According to ωB97M-V/SMD//B3LYP-D4 with 12 explicit outer waters, aqueous [Rh(C2H7NO)(H2O)4]³⁺ (octahedral, singlet, ligand bound by 1 alcohol OH and 1 amine N, protonated at coordinated alcohol O; ligand, in any protonation state: ethanolamine) has an intrinsic atomic orbital charge summed over the explicit outer waters of 0.81 e.
At the r2SCAN level, the Y(Hf)-N(O) associate in ordered Hf0.5Zr0.5O2 (Pc, monoclinic) (polar orthorhombic phase, Hf and Zr in alternate (001) planes, charge +3, at a 3-fold site of O, C1 symmetry, local vibrational mode: the highest of 2) (remark: its lab check passed, but had no case like this) shows a change in harmonic vibrational frequency on ¹⁵N labelling of the ¹⁴N atom of the defect of -21.3 1/cm and a harmonic isotopic shift on replacing ¹⁶O with ¹⁸O at a site 1.34 Å from the defect's N of -20.8 1/cm.
According to r2SCAN, interstitial Cl in TiAlN2 (I41/amd) (most stable site, Cl takes a site of N and pushes that atom out, Cl next to 3 Al and 3 Ti and 5 N, host N displaced off the lattice sites) has a closest Cl-Al contact of 2.26 angstrom, a closest Cl-Ti contact of 2.31 angstrom, a closest Cl-N contact of 2.79 angstrom and a Cl–vacancy distance (vacancy on the nearest ideal N site) of 0.08 angstrom.
At the r2SCAN level, Pd(i) in rutile GeO2 (ground-state configuration along the migration path) (remark: a rival form or path lies close; not checked against measurements) shows a relaxation volume ΔV_rel of the 0 charge state of 20.4 Å^3.
At the r²SCAN+rVV10 level, the band of the C-H stretch of CH3 bonded to N (the 2nd highest in wavenumber of 3 such; 2 modes per cell) at the reacting site after the step SiMe3(NMe2) → SiMe3* + NMe2* on MgO(100), clean surface (1.4 nm² surface cell) (remark: such values missed their lab check in r2SCAN+rVV10; the product may have lower forms) shows an intensity-weighted mean harmonic frequency of 2861 1/cm, a fundamental frequency in the Morse oscillator model of 2729 1/cm and a harmonic freq. (deuterated, H → D) of 2087 1/cm.
According to r²SCAN with HSE06 band edges, interstitial Ta in MgZn3Se4 (P-43m) (an ordered alloy) (remark: a lower state may be missing; a further charge may be stable) has a minimum stable charge q_min of -1 e.
According to HSE06 on r²SCAN geometries, an O atom (bonded to 4 In; 3.99 Å from the defect) at interstitial H (charge +1; as a hydroxyl; nearest metals Zn at 2.4 Å, Ga at 2.5 Å, In at 2.7 Å, In at 2.7 Å and In at 3.0 Å) in a-InGaZnO (In:Ga:Zn = 5:1:6) (remark: such values missed their lab check; a learned potential made the glass; includes a lasting rearrangement of the glass) has an electric quadrupole coupling constant C_Q of the O-17 nucleus of 1.91 MHz.
According to r2SCAN, a Ga atom (bonded to 4 O; to 5 O without the defect; 3.96 Å from the defect) at an O vacancy holding one H (charge -1; as H on metal; the missing O was bonded to 1 In and 3 Ga; nearest metals Ga at 1.8 Å, Ga at 2.0 Å, In at 2.5 Å, Ga at 2.5 Å and Ga at 3.1 Å) in a-InGaZnO (In:Ga:Zn = 1:4:1) (remark: such values missed their lab check; a learned potential made the glass; metals trap two of the electrons, and in HSE06 such forms are almost never as stable as charge +1) has a nuclear quadrupole coupling constant C_Q of ⁷¹Ga of -16.8 MHz and an asymmetry ηQ of the quadrupole coupling tensor of 0.65.
At the rev-vdW-DF2//r²SCAN+rVV10 level, the reaction O-SiH2(NHtBu)* + H2O → O-SiH2(OH)* + tBuNH2 (co-reactant's ligand exchange; following O-H* + SiH2(NHtBu)2 → O-SiH2(NHtBu)* + tBuNH2; the grafted Si is bonded to two O of the surface) on hydroxylated monoclinic HfO2(-111) with 2.3 terminal and 2.3 bridging OH/nm² (1.31 nm² supercell) (remark: not checked against measurements; other bonds change too) shows an overall reaction energy, from separated reactants to separated products of -0.37 eV, a ΔE_rxn from the separated reactants to the adsorbed products, prior to desorption of -1.05 eV and a desorption energy of the gaseous product of 0.68 eV.
According to r2SCAN, Ir migration by the vacancy mechanism in MoP (P-6m2) (on P's site, paired with a vacancy of P, rich limits set by the pure elements or spontaneous vacancies, ignoring other compounds) (remark: this method missed its lab check; an upper bound; diffusion in real samples may be far faster) has an activation energy of diffusion with equilibrium vacancies, Mo-rich of 3.21 eV and an activation energy of diffusion with equilibrium vacancies, P-rich of 4.63 eV.
According to HSE06, polar orthorhombic (Pca21) ZrO2 with Y on 6.25% of the cation sites and V on 6.25% of the cation sites (stress-free, one quasi-random Zr28Y2V2O64 cell) (remark: not checked against measurements; the polar phase is strongly distorted) has a calculated band-gap energy (counting any defect levels) of 3.70 eV.
At the HSE06 level, the Ge(Zr)-Ge(Zr) associate in monoclinic ZrO2 (P2_1/c, monoclinic) (charge -1, spin 1/2, about C1 symmetry, nucleus: O with 3 Zr at 2.13 to 2.18 Å, 2.54 Å from the atom with the most spin) (remark: this charge is never the stable one) shows a smallest-magnitude principal value of the ¹⁷O hyperfine tensor of -59.8 MHz, an oxygen-17 hyperfine interaction tensor eigenvalue with the middle absolute value of -60.1 MHz, a ¹⁷O principal hyperfine coupling constant (largest in magnitude) of -98.3 MHz and a core correction A1c to the ¹⁷O Fermi-contact hyperfine coupling of 9.88 MHz.
According to r²SCAN with a full core hole, an O atom (neighbours Ga at 1.92 Å (which has 4 O), Zn at 1.97 Å (4 O), Zn at 1.99 Å (4 O), Zn at 2.05 Å (4 O); 2.48 Å from the defect) at an O vacancy (charge +2; the missing O was bonded to 1 In and 3 Zn; nearest metals Zn at 2.0 Å, Zn at 2.0 Å, Zn at 2.3 Å, In at 2.4 Å and In at 3.3 Å) in a-InGaZnO (In:Ga:Zn = 1:1:2) (smeared by 1 eV, energy axis anchored to the peak position measured for ZnO) (remark: not checked against measurements; a learned potential made the glass; includes a lasting rearrangement of the glass) has a maximum cross-section σ_max of the 1st of 3 O K-edge absorption peaks of 1.04 Mb, a cross section at the 2nd of 3 maxima in the O K-edge NEXAFS of 1.05 Mb and an oxygen K-edge X-ray absorption cross section at peak 3 of 3 of 0.40 Mb.
According to PBEsol, Zn randomly substituted for Cu in Cu (Fm-3m, cubic) (c = 5.8/100 per lattice site) has a density of states at the Fermi level of 0.29 states/(eV atom).
According to HSE06, the V(Ge)-In(Ge) associate in diamond-cubic Ge (at the measured lattice, charge -2, spin 1/2, about C2h symmetry, nucleus: Ge with 4 Ge at 2.44 to 2.45 Å, 4.13 Å from the atom with the most spin, mean of 4 alike, the lower in isotropic coupling's size of 2 such) (remark: probably depends on the cell's size; sensitive to the k-mesh; the isotropic part lacks core polarization) has an a_iso(⁷³Ge) of -2.92 MHz and an anisotropic ⁷³Ge hyperfine coupling constant b (A∥ = a + 2b) of -1.33 MHz.
At the HSE06 on r²SCAN geometries level, an In atom (bonded to 5 O; to 6 O without the defect; 2.54 Å from the defect) at an O vacancy with one H 4.0 Å away (charge -1; as H on metal; the missing O was bonded to 2 In and 1 Ga; the metals nearest to the vacant site are Zn at 1.7 Å, In at 2.0 Å, In at 2.5 Å, Zn at 3.0 Å and Ga at 3.5 Å) in melt-quenched amorphous InGaZnO4 (quench rate 270 K/ps) (remark: such values missed their lab check, which had only other elements; a learned potential made the glass; it may ionize in a larger cell; metals trap two of the electrons, and in HSE06 such forms are almost never as stable as charge +1) shows a ¹¹⁵In nuclear quadrupole coupling constant (C_Q) of 222 MHz.